Calculated properties

Compound; Case; Theory; Remark; Result
gaseous AlCl2(NEtMe); name: dichloro(ethylmethylamido)aluminium; ωB97M-V//ωB97X-D3(BJ); -; vertical IE 8.77 eV
gaseous Zn(NMe2); name: (dimethylamido)zinc; ωB97M-V//ωB97X-D3(BJ); not checked against measurements; "vertical IE 7.53 eV; IE_ad 7.27 eV; vertical electron affinity 1.22 eV; EA (adiabatic) 1.42 eV; anion vertical detachment energy 1.62 eV"
gaseous SeH(SMe); name: hydrido(methanethiolato)selenium; r2SCAN-D4//ωB97X-D3(BJ); not checked against measurements; "vertical IE 8.94 eV; IE_ad 8.12 eV; EA (adiabatic) 0.80 eV; anion vertical detachment energy 1.98 eV"
gaseous ZnCl(NSi2H6); name: chloro(disilylamido)zinc; r2SCAN-D4//ωB97X-D3(BJ); not checked against measurements; "vertical IE 9.26 eV; IE_ad 8.93 eV; EA (adiabatic) 1.16 eV; anion vertical detachment energy 2.61 eV"
gaseous GaF3(OMe2); name: (dimethyl ether)trifluorogallium; PBE0-D3(BJ)//ωB97X-D3(BJ); not checked against measurements; "vertical IE 11.98 eV; adiabatic ionisation potential (AIP) for forming the cation as weakly bound fragments 10.45 eV; adiabatic electron affinity (AEA) with the anion as a loose complex of fragments 0.92 eV; vertical detachment energy of the anion (weakly bound fragments) 3.53 eV"
gaseous SiMe2F2; name: difluorodimethylsilane; ωB97M-V//ωB97X-D3(BJ); not checked against measurements; "vertical IE 11.35 eV; IE_ad 10.55 eV"
gaseous InCl3; name: indium trichloride; PBE0-D3(BJ)//ωB97X-D3(BJ); not checked against measurements; "vertical IE 11.40 eV; IE_ad 10.82 eV; vertical electron affinity 1.20 eV; EA (adiabatic) 2.45 eV; anion vertical detachment energy 3.45 eV"
gaseous NbBr4; name: niobium tetrabromide; CCSD(T)//ωB97X-D3(BJ); not checked against measurements; "vertical IE 7.51 eV; IE_ad 7.43 eV; vertical electron affinity 2.36 eV; EA (adiabatic) 2.77 eV; anion vertical detachment energy 2.97 eV"
gaseous Mg(NH2)(NEtMe); name: amido(ethylmethylamido)magnesium; PBE0-D3(BJ)//ωB97X-D3(BJ); not checked against measurements; "vertical IE 7.25 eV; IE_ad 6.98 eV; EA (adiabatic) 0.35 eV; anion vertical detachment energy 0.97 eV"
gaseous HfH2F2; name: difluorodihydridohafnium; B2GP-PLYP-D3(BJ)//ωB97X-D3(BJ); not checked against measurements; "vertical IE 11.30 eV; adiabatic ionization energy (AIE) including structural rearrangement of the cation 9.27 eV; vertical electron affinity 0.10 eV; EA (adiabatic) 0.27 eV; anion vertical detachment energy 0.97 eV"
gaseous TiF4(PH3); name: tetrafluoro(phosphine)titanium; PBE0-D3(BJ)//ωB97X-D3(BJ); not checked against measurements; "vertical IE 11.20 eV; adiabatic ionisation potential (AIP) for forming the cation as weakly bound fragments 9.56 eV; vertical electron affinity 0.48 eV; adiabatic electron affinity (AEA) with the anion as a loose complex of fragments 1.52 eV; vertical detachment energy of the anion (weakly bound fragments) 2.78 eV"
gaseous BF(OH)2; name: fluorodihydroxyborane; CCSD(T)//ωB97X-D3(BJ); not checked against measurements; "vertical IE 12.93 eV; IE_ad 12.41 eV"
gaseous ZrH2Cl; name: chlorodihydridozirconium; B2GP-PLYP-D3(BJ)//ωB97X-D3(BJ); "not checked against measurements; a structure keeps a stray imaginary mode"; "vertical IE 7.92 eV; IE_ad 7.49 eV; vertical electron affinity 0.78 eV"
gaseous FeH(CO)4; name: tetracarbonylhydridoiron; B2GP-PLYP-D3(BJ)//ωB97X-D3(BJ); not checked against measurements; "vertical IE 9.16 eV; IE_ad 9.00 eV"
gaseous Mo(O)HCl; name: chlorohydridooxomolybdenum; CCSD(T)//ωB97X-D3(BJ); not checked against measurements; "vertical IE 9.68 eV; adiabatic ionization energy (AIE) including structural rearrangement of the cation 8.68 eV; vertical electron affinity 1.64 eV; EA (adiabatic) 1.75 eV; anion vertical detachment energy 1.76 eV"
gaseous SiF(NMe2)3; name: tris(dimethylamino)fluorosilane; B2GP-PLYP-D3(BJ)//ωB97X-D3(BJ); not checked against measurements; "vertical IE 8.37 eV; IE_ad 7.45 eV"
gaseous Si(NMe2)2(OiPr); name: bis(dimethylamido)(isopropoxo)silicon; r2SCAN-D4//ωB97X-D3(BJ); not checked against measurements; "vertical IE 6.64 eV; IE_ad 5.29 eV; vertical electron affinity 0.19 eV; EA (adiabatic) 1.01 eV; anion vertical detachment energy 1.61 eV"
gaseous SiCpH; name: (cyclopentadienyl)hydridosilicon; ωB97M-V//ωB97X-D3(BJ); not checked against measurements; "vertical IE 8.39 eV; IE_ad 7.42 eV; vertical electron affinity 0.05 eV; adiabatic electron affinity (anion optimises to a rearranged structure) 0.41 eV; VDE of the rearranged anion 1.04 eV"
gaseous AlH3(py); name: trihydrido(pyridine)aluminium; B2GP-PLYP-D3(BJ)//ωB97X-D3(BJ); not checked against measurements; "vertical IE 9.40 eV; IE_ad 8.26 eV; vertical electron affinity 0.28 eV; EA (adiabatic) 0.70 eV; anion vertical detachment energy 0.94 eV"
gaseous AlH3(PMe3); name: trihydrido(trimethylphosphine)aluminium; ωB97M-V//ωB97X-D3(BJ); not checked against measurements; "vertical IE 9.66 eV; adiabatic ionisation potential (AIP) for forming the cation as weakly bound fragments 7.86 eV"
gaseous GaCl(OH2); name: aquachlorogallium; CCSD(T)//ωB97X-D3(BJ); not checked against measurements; "vertical IE 9.44 eV; IE_ad 8.67 eV; adiabatic electron affinity (AEA) with the anion as a loose complex of fragments 0.33 eV; vertical detachment energy of the anion (weakly bound fragments) 0.76 eV"
gaseous GeH2(NH2); name: amidodihydridogermanium; r2SCAN-D4//ωB97X-D3(BJ); not checked against measurements; "vertical IE 7.83 eV; IE_ad 6.97 eV; vertical electron affinity 0.51 eV; EA (adiabatic) 1.29 eV; anion vertical detachment energy 2.09 eV"
gaseous ZrCl(NMe2)2; name: chlorobis(dimethylamido)zirconium; PBE0-D3(BJ)//ωB97X-D3(BJ); not checked against measurements; "vertical IE 5.98 eV; IE_ad 5.91 eV; vertical electron affinity 0.21 eV; EA (adiabatic) 0.28 eV; anion vertical detachment energy 0.37 eV"
gaseous AlMeI2; name: diiodo(methyl)aluminium; ωB97M-V//ωB97X-D3(BJ); -; "vertical IE 9.50 eV; IE_ad 9.12 eV"